AgPN<sub>2</sub> [I-42d]; optB88-vdW; volume 11.3 Å^3/atom
W<sub>3</sub>TaSi<sub>2</sub>C<sub>6</sub> [P3m1]; DFT (PBEsol); volume 12.0 Å^3/atom